Within scalar-relativistic Hartree-Fock, an isolated pair of neutral Cr and Nb atoms (lowest electronic state found, relative to the separate atoms) (remark: not checked against measurements) is found to have an interaction energy at a separation of 2 Å of 2.544 eV.
Within r2SCAN on r2SCAN+rVV10 geometries, one Xe atom in organosilicate glass (SiCOH) with CH2 as a quarter of its bridges (modelled as Si32C16O48H32) (at one cell's bottleneck, in a ring of 8 Si, 2 C and 6 O atoms, centred 1.61 Å from the nearest atom of the undisturbed glass, closest contact Xe to O 2.93 Å) (remark: not checked against measurements; the glass is a bond-switching model) is found to have an E_TS − E_gas for permeation (TS: highest point of the easiest path through the glass, gas: free-gas reference state) of 1.81 eV and a diffusion barrier (highest point on the lowest-barrier path through the glass, relative to the lowest-energy site) of 1.66 eV.
Within RPBE, Σ3 (55-1)/(117)[1-10] asymmetric tilt grain boundary in fcc Rh (remark: not checked against measurements) is found to have a separation energy of 3.42 J/m2.
Within ωB97M(2)//PBE0-D3(BJ), the gas-phase reaction SnH3(NEt2) → SnH2 + HNEt2 (remark: not checked against measurements) is found to have a one-step enthalpy of the transition state relative to the reactants at 298 K of 186.1 kJ mol⁻¹.
Within r2SCAN ΔSCF, the B–C complex (B_Si–C_N) in beta-silicon nitride (charge +2, on the N site with 3 Si at 1.73 Å, atom: N with 1 C at 1.35 Å and 2 Si at 1.87 to 1.89 Å, 1.3 Å from the defect) (remark: such values missed their lab check; less sure, as charge may have moved towards the hole) is found to have a ΔE_B(N 1s) relative to the same site in the perfect lattice of 2.98 eV, a N 1s core-level shift with respect to the site-averaged pristine bulk value of 2.68 eV and a ΔE_B(N 1s) due to final-state effects (vs. the same site in the pristine host) of -0.62 eV.
Within harmonic transition-state theory on rev-vdW-DF2, the dissociation of adsorbed SiHF into adsorbed SiH and F on the Si-terminated (111) surface of C54-phase TiSi2 with 17.6 preadsorbed Si atoms per nm² (surface cell area 1.36 nm²) (remark: this method missed its lab check on clean surfaces' barriers; the surface itself rearranges; the layer rearranges into a lower form than its reference; the layer has a lower arrangement that the search missed; the search may have missed a lower arrangement of the layer) is found to have a decadic logarithm of the forward rate coefficient in s⁻¹ at 200 °C of -0.5, a decadic logarithm of the forward rate coefficient in s⁻¹ at 300 °C of 1.8 and a decadic logarithm of the forward rate coefficient in s⁻¹ at 400 °C of 3.5.
Within PBEsol on HSE06 geometries, Zn on In's site in bixbyite In2O3 in Ia-3 (charge 0, spin 1/2, on the In site with 6 O at a mean 2.19 Å, about C2 symmetry, nucleus: In with 6 O at 2.12 to 2.42 Å, 2.42 Å from the atom with the most spin, mean of 2 alike) (remark: a lower, rearranged state exists; the isotropic part lacks core polarization) is found to have an A_iso(¹¹⁵In) of -94.5 MHz and an anisotropic ¹¹⁵In hyperfine interaction constant b (A∥ = a + 2b) of 1.84 MHz.
Within rev-vdW-DF2, intralayer interstitial Si in free-standing monolayer MoSe2 (2H phase) (remark: the same atoms are lower as another defect; such values missed their lab check) is found to have a charge-state transition level (0/1+) referenced to the VBM of -0.23 eV, a charge-state transition level (0/1+) under the CBM of 1.73 eV and a position of the +1/0 defect transition level relative to E_vac of -5.77 eV.
the gas-phase reaction Mo(OEt)6 → Mo(OEt)5 + OEt was studied in ωB97M-V//PBE0-D3(BJ) (remark: not checked against measurements), where its bond dissociation energy at 298 K (as an enthalpy) equals 201.8 kJ mol⁻¹, its ΔG_rxn at 298 K and 1 bar equals 136 kJ mol⁻¹, its ΔG_rxn at 500 K and 1 bar equals 90 kJ mol⁻¹ and its ΔG_rxn at 700 K and 1 bar equals 45 kJ mol⁻¹.
The Al–H complex (Al_Hf–H_i) in monoclinic hafnia (charge +1, spin 1/2, about C1 symmetry, nucleus: Hf with 7 O at 2.03 to 2.20 Å, 2.2 Å from the atom with the most spin) was studied in PBEsol on HSE06 geometries (remark: a lower, rearranged state exists; the isotropic part lacks core polarization), where its Hf-177 isotropic HFCC equals -12.6 MHz and its ¹⁷⁷Hf dipolar HFC A_dip (A∥ = A_iso + 2A_dip) equals -0.56 MHz.
Br in place of one Ru atom 0.3 Å below the Ru(10-11) surface (Br relaxes off the site) was studied in RPBE on rescaled rev-vdW-DF2 geometries (remark: the same calculation in rev-vdW-DF2 missed its lab check on pure metals), where its Br_Ru defect formation energy with chemical potentials fixed by gas-phase HBr minus ½ H2 for Br and the elemental solid for Ru equals -0.36 eV and its segregation energy E_seg with respect to the same type of site at a depth of 4.4 Å (negative if this site is favoured) equals -5.09 eV.
Within r2SCAN+rVV10, the reaction O-H* + WF6 → O-WF5* + HF at a full inhibitor layer of aniline (bound by aniline + OH* → C6H6N* + H2O; 4.5 per nm²) on amorphous Al2O3 with 7.2×10¹⁴ OH/cm² (1.11 nm² supercell) (remark: not checked against measurements; a higher saddle may lie on the way; an unconfirmed saddle; one patch of a glass that a learned potential made; the slab has a lower form) is found to have a TS energy relative to separated reactants of 2.01 eV, a surface reaction barrier starting from the adsorbed state of 2.32 eV and an E_TS(inhibited) − E_TS(uninhibited), each at its best site of 2.73 eV.
Within r2SCAN+rVV10, one K atom on a free-standing GaS monolayer missing one S atom from its upper face (as adsorbed, bottom-side approach) (remark: this method missed its lab check) is found to have a z coordinate relative to the sheet's mid-plane of -4.65 Å.
gaseous Si(CH2SiMe3)Cl3 (name: trichloro(trimethylsilylmethyl)silane) was studied in binary-encounter-Bethe (BEB) theory on Hartree-Fock orbitals with an ωB97M-V threshold (remark: not checked against measurements), where its electron-impact ionization rate constant (Maxwellian EEDF, T_e = 2 eV) equals 3.3e-16 m³/s, its electron-impact ionization rate constant (Maxwellian EEDF, T_e = 3 eV) equals 3.5e-15 m³/s, its electron-impact ionization rate constant (Maxwellian EEDF, T_e = 5 eV) equals 2.8e-14 m³/s and its electron-impact ionization rate constant (Maxwellian EEDF, T_e = 10 eV) equals 1.6e-13 m³/s.
boron ingress at the (111) face of copper (2.0 B/nm², most stable site at depth ≤ 2.15 Å → most stable site at 2.15–4.3 Å depth) was studied in rev-vdW-DF2 + harmonic transition-state theory (remark: not checked against measurements), where its common logarithm of the first-order rate constant (s⁻¹) at 200 °C equals -0.4, its common logarithm of the first-order rate constant (s⁻¹) at 300 °C equals 2.0 and its common logarithm of the first-order rate constant (s⁻¹) at 400 °C equals 3.6.
Mg-doped wurtzite ZnO with Mg on 25% of cation sites, filling adjacent (0001) planes one after another (unstrained Zn36Mg12O48 supercell) was studied in LDA (remark: not checked against measurements), where its k_t^2 equals 11.2 %.
Within DD-PBE0 on HSE06 geometries, the P–vacancy complex (P_N–v_N) in wurtzite gallium(III) nitride (charge 0, spin 1/2, about Cs symmetry, nucleus: Ga with 4 N at 1.94 to 1.96 Å, 5.57 Å from the atom with the most spin, mean of 2 alike) (remark: the isotropic part lacks core polarization) is found to have a ⁶⁹Ga isotropic hyperfine coupling of 37.8 MHz and a Ga-69 dipolar hyperfine constant A_dip (A∥ = A_iso + 2A_dip) of 1.78 MHz.
aqueous [Cu(C3H3NS)(H2O)5]²⁺ (octahedral, doublet, ligand bound by 1 ring N; ligand, in any protonation state: thiazole) was studied in B3LYP-D4/C-PCM with no outer waters, where its harmonic wavenumber of the highest-frequency mode equals 3840 1/cm.
an intermediate of the gas-phase oxidative addition Rh(acac) + H2 → RhH2(acac) (triplet, with both the old and the new bonds; acac: acetylacetonate) was studied in ωB97M-V//ωB97X-D3(BJ) (remark: not checked against measurements; a ground state's spin is unsure), where its enthalpy relative to the separated reactants at 298 K equals -73.0 kJ mol⁻¹.
An O atom (bonded to 3 Ga and 1 Zn at 1.84 to 2.31 Å) in amorphous multicomponent oxide with In, Ga and Zn cations in a mole ratio of 1:2:1 (undefected host, quenched structure no. 1) was studied in LAK on r2SCAN geometries (remark: such values missed their lab check; a learned potential made the glass), where its ¹⁷O quadrupolar coupling constant C_Q equals -3.17 MHz.
Within B3LYP-D4/C-PCM, the third transition state in the aqueous cleavage of the Si-C bond of Si(OH)F2-CH2SiH3 (a cluster model of SiC or SiCO) by HF2⁻ (3 further explicit waters, etchant at 1 mol/L, associative path; at this point: Si-F forms) is found to have a length of the Si–C bond to the leaving group of 1.870 Å, a magnitude of the imaginary wavenumber of 116 1/cm, an incipient Si–F bond length of 2.538 Å and a ∠(forming bond, bond to LG) of 78 degrees.
the isolated neutral C–Ag diatomic system (lowest-lying state found, unrestricted orbitals) was studied in scalar-relativistic r2SCAN, where its expectation value of S² at a separation of 1 Å equals 3.75, its expectation value of S² at a separation of 1.1 Å equals 3.76, its expectation value of S² at a separation of 1.2 Å equals 3.76, its expectation value of S² at a separation of 1.3 Å equals 3.76, its expectation value of S² at a separation of 1.4 Å equals 3.76 and its expectation value of S² at a separation of 1.5 Å equals 3.77.
OsAl in Pm-3m was studied in RPBE + Boltzmann transport (remark: the same calculation in r2SCAN missed its lab check), where its carrier mean free path of the electrons at 295 K, as the ρλ product over the electron-phonon resistivity equals 8.15 nm and its current-weighted electron MFP at 295 K equals 8.64 nm.
Within HSE06, Ti on Hf's site in HfZrO4 in P-1 (an ordered alloy) (remark: less sure for a partly filled d or f shell; a charge may not be stable; the host's gap may be too narrow; this method missed its lab check) is found to have a charge-state transition level (2-/1-) referenced to the VBM of 5.19 eV and a charge-state transition level (2-/1-) under the CBM of 0.26 eV.